Calculated properties

Formula, Space group, System, Theory, Remark, Substitution energy [eV]
Be4SeTe3, P-4m2, "substitutional phosphorus on the tellurium site (site 1 of 2), 1 in every 24 substituted", GGA-PBEsol, -, 0.86
SnSb2Te4, R-3m, "W substituting for Sb, 1 in 8", HSE, doubtful: it includes the strain energy of another functional's geometry, 1.40
Ni3MnSr2Ge4, C222, "substitutional silver on the nickel site (5-fold site), 1 in every 9 substituted", r²SCAN, -, 0.61
Cu2Al3, P-3m1, "Zr substituting for Cu, 1 in 18", r²SCAN, -, 1.96
Y2NO, R-3m, "As substituting for N, 1 in 7", GGA-PBEsol, -, 3.27
Ti2Ni, Fd-3m, "Mo substituting for Ti (6-fold site), 1 in 16", DFT-LDA, doubtful: it includes the strain energy of another functional's geometry, 0.38
Rh2Ir7La3, C2/m, "substitutional cobalt on the rhodium site, 1 in every 6 substituted", PET-OMat-S (machine-learned potential), -, 0.39
double perovskite strontium nickel tungstate, I4/m, "substitutional zinc on the nickel site, 1 in every 4 substituted", r²SCAN, -, -0.71
Fe2Co3Pt3, Pmmm, "Cu substituting for Fe, 1 in 8", r2SCAN+rVV10, doubtful: it includes the strain energy of another functional's geometry, 0.78
La8As3PS4, R-3m, "substitutional nitrogen on the sulfur site (site 2 of 2), 1 in every 8 substituted", HSE, doubtful: it includes the strain energy of another functional's geometry, 2.89
niobium arsenide, I4_1md, "substitutional cadmium on the arsenic site, 1 in every 18 substituted", SevenNet-0+D3(BJ) (machine-learned potential), -, 2.53
NaCl-type tin monoselenide, -, "substitutional thallium on the tin site, 1 in every 16 substituted", r²SCAN, doubtful, -0.16